With r2SCAN+rVV10, we obtain for CdMg3Po4 (P-43m) a DOS effective mass md* of the conduction band of 0.092 mₑ, an effective density of states for electrons at T = 300 K of 7e+17 cm^-3, an energy separation between the two lowest conduction bands of 1.44 eV, a hole mass of 0.76 mₑ, a density-of-states mass md* for holes of 2.6 mₑ and a hole effective density of states (Nv) at 300 K of 1.1e+20 cm^-3.
Calculations on Cd4AsTe2I (I-42m) with r2SCAN+rVV10 yield a DOS effective mass md* of the conduction band of 0.10 mₑ, an effective density of states for electrons at T = 300 K of 8.1e+17 cm^-3, an energy separation between the two lowest conduction bands of 1.59 eV, a hole mass of 0.61 mₑ, a density-of-states mass md* for holes of 1.9 mₑ and a hole effective density of states (Nv) at 300 K of 6.7e+19 cm^-3.
Calculations on ErCu(TeO3)2Br (P21/c) with r2SCAN yield a DOS effective mass md* of the conduction band of 18 mₑ, an effective density of states for electrons at T = 300 K of 2e+21 cm^-3, an energy offset of the next same-spin conduction band of 0.00 eV, a hole mass of 7.0 mₑ, a density-of-states mass md* for holes of 9.1 mₑ and a hole effective density of states (Nv) at 300 K of 6.9e+20 cm^-3.
With r2SCAN+rVV10, we obtain for In2Mg3S6 (R3) a DOS effective mass md* of the conduction band of 0.29 mₑ, an effective density of states for electrons at T = 300 K of 3.8e+18 cm^-3, an energy separation between the two lowest conduction bands of 1.77 eV, a hole mass of 1.8 mₑ, a density-of-states mass md* for holes of 2.8 mₑ and a hole effective density of states (Nv) at 300 K of 1.2e+20 cm^-3.